formula & system & functional & remark & ²⁹Si Fermi contact term [MHz] & anisotropic HF interaction constant b for ²⁹Si (defined by A∥ = a + 2b) [MHz] \\
\hline
Si-I & silver substitutional, charge -1, spin 1, about C3v symmetry, nucleus: Si with 3 Si at 2.32 Å and 1 Ag at 2.41 Å, 2.41 Å from the atom with the most spin & r²SCAN on HSE06 geometries & the ground state is unsure; rough, as it's sensitive to the k-mesh; the isotropic part lacks core polarization & 11.9 & 0.42 \\